Computed values

[r2SCAN+rVV10] Ga2Te2S (#44): elastic constant (C11) = 78.4 GPa, elastic constant (C12) = 5.5 GPa, elastic constant (C13) = 17.1 GPa, elastic constant (C22) = 97.8 GPa, elastic constant (C23) = 18.2 GPa, elastic constant (C33) = 35.6 GPa
[DFT (r2SCAN)] LiSrPu2N4 (#63): quadrupole coupling size (Sr) = 18.6 MHz, highest NQR line (Sr) = 3.08 MHz
[r2SCAN+rVV10] Rb2CuMoSe4 (Fddd): largest spin moment within a sphere = 0.63 μB
[r2SCAN+rVV10] zinc hydrazinecarboxylate (#7): elastic constant (C11) = 40.6 GPa, elastic constant (C12) = 16.1 GPa, elastic constant (C13) = 33.1 GPa, elastic constant (C22) = 55.4 GPa, elastic constant (C23) = 26.7 GPa, elastic constant (C33) = 72.9 GPa
[DFT (r2SCAN)] ScTi2TaN4 (P2/m): states at Fermi level with spin-orbit coupling = 0.38 per eV per atom, cohesive energy with spin-orbit coupling = 6.80 eV/atom
[DFT (r2SCAN)] CaRh5Sb2 (#71): states at the Fermi level per eV per atom of its element (Ca 3d) = 0.23, states at the Fermi level per eV per atom of its element (Rh 4d) = 0.97, states at the Fermi level per eV per atom of its element (Sb 5s) = 0.062, states at the Fermi level per eV per atom of its element (Sb 5p) = 0.26
[DFT (r2SCAN)] Pd2Cu (#194): mean Bader charge (Pd) = -0.14 e, mean Bader charge (Cu) = 0.28 e
[r2SCAN+rVV10] Cs2TcP2 (#72): mean Bader basin volume (Cs) = 38.4 Å³, mean Bader basin volume (Tc) = 18.4 Å³, mean Bader basin volume (P) = 33.0 Å³
[DFT (r2SCAN)] Cu2ZnO4 (#88): mean electron mass = 5.10 electron masses
[r2SCAN+rVV10] InGaBi (P21/m): resistivity times mean free path along worst axis = 13.7 ×10⁻¹⁶ Ω m²
[DFT (r2SCAN)] Sc2MoIr5B2 (#127): field gradient Vzz (Sc) = -0.48 ×10²¹ V/m², field gradient's asymmetry (Sc) = 0.92, quadrupole coupling size (Sc) = 2.55 MHz, highest NQR line (Sc) = 0.497 MHz, field gradient Vzz (Mo) = -2.43 ×10²¹ V/m², field gradient's asymmetry (Mo) = 0.00
[DFT (r2SCAN)] Sc2Mg2Hf (#139): interband ε2 (3 eV) = 13, interband ε2 (5 eV) = 4.1
[r2SCAN+U+rVV10] Cd5MnBr12 (#12): electron mass within layers = 0.30 m_e, electron density of states mass = 0.31 m_e, effective density of conduction states at 300 K = 4.2e+18 per cm³, distance to the next conduction band of its spin = 0.54 eV, hole mass = 12 m_e, hole mass within layers = 9.5 m_e
[r2SCAN+rVV10] Sr2SnS3 (C2/c): electron density of states mass = 1.7 m_e, effective density of conduction states at 300 K = 5.6e+19 per cm³, distance to the next conduction band = 0.03 eV, hole mass = 0.63 m_e, hole density of states mass = 2.8 m_e, effective density of valence states at 300 K = 1.2e+20 per cm³
[r2SCAN+rVV10] Cs4GeSiS6 (#8): mean electron mass = 2.40 electron masses
[DFT (r2SCAN)] CaSO4 (Pmn21): distance to the next valence band = 0.00 eV